DFT results

Compound & Symmetry & System & Theory & Remark & Surface energy [J/m²] \\
\hline
TaW (100) & P2/m & 6.6 Å thick & EAM (force field) & - & 2.93 \\
AuCuSnBi (11-20) & P3m1 & 4.4 Å thick & r²SCAN & - & 0.51 \\
ordered InP$_{0.5}$Sb$_{0.5}$ (11-20) & P3m1 & 6.6 Å thick & PET-OMat-S (machine-learned potential) & - & 0.35 \\
rock-salt BaSe & Fm-3m & (110) surface, 6.9 Å film & SCAN & doubtful: it includes the strain energy of another functional's geometry & 0.74 \\
BaPb$_{3}$ (0001) & R-3m & 22.9 Å thick & r²SCAN & doubtful: it includes the strain energy of another functional's geometry & 0.38 \\
TiPtSi$_{2}$ (100) & Pmn2$_{1}$ & 4.0 Å thick & DFT-LDA & doubtful: it includes the strain energy of another functional's geometry & 1.61 \\
C54 titanium disilicide (001) & Fddd & 4.2 Å thick & DFT-LDA & - & 2.16 \\
chalcopyrite magnesium silicon nitride (110) & I-42d & 9.8 Å thick & TPSS & doubtful: it includes the strain energy of another functional's geometry & 2.10 \\
ordered Si$_{0.5}$Sn$_{0.25}$Ge$_{0.25}$ (110) & P4/mmm & 8.2 Å thick & GGA-PBEsol & doubtful: it includes the strain energy of another functional's geometry & 0.56 \\
MgCdZn$_{2}$O$_{4}$ (010) & Amm2 & 12.0 Å thick & GGA-PBE & - & 2.15 \\
HgZnSSe (11-20) & P3m1 & 4.1 Å thick & r²SCAN & - & 0.23 \\
ordered Sc$_{0.75}$Al$_{0.25}$N (010) & C2/m & 7.7 Å thick & DFT-LDA & doubtful: it includes the strain energy of another functional's geometry & 3.03 \\
chalcopyrite silver aluminum ditelluride (110) & - & 6.6 Å thick & DFT-LDA & - & 0.39 \\
chalcopyrite MgSnP$_{2}$ (110) & - & 4.2 Å thick & revTPSS & doubtful: it includes the strain energy of another functional's geometry & 0.59 \\
fluorite-type cobalt disilicide (111) & - & 15.5 Å thick & GGA-PBE & - & 1.42 \\
MgCoF4 & Cmmm & (010) surface, 13.2 Å film & GGA-PBEsol & - & 0.60 \\